First-principles data

Crystal & Space group & Functional & Remark & top zone-centre optical mode [cm-1] \\
\hline
NaInSe$_{2}$ & R$\bar{3}$m & r2SCAN+rVV10 & without LO-TO splitting & 206 \\
BeTiGeO$_{5}$ & Pnma & DFT-r2SCAN & without LO-TO splitting & 1112 \\